Calculated properties

We ran r2SCAN+rVV10 on In2AlF5 [I4mm] and found that its elastic tensor component C11 is 19.7 GPa, its elastic tensor component C12 is 16.5 GPa, its elastic tensor component C13 is 13.5 GPa, its elastic tensor component C33 is 19.4 GPa, its elastic tensor component C44 is 3.1 GPa and its elastic tensor component C66 is 2.0 GPa. When CaAgGa2 [Cmcm] is calculated with r²SCAN, the elastic tensor component C11 is 127 GPa, the elastic tensor component C12 is 32.8 GPa, the elastic tensor component C13 is 40.4 GPa, the elastic tensor component C22 is 121 GPa, the elastic tensor component C23 is 38.1 GPa and the elastic tensor component C33 is 110 GPa.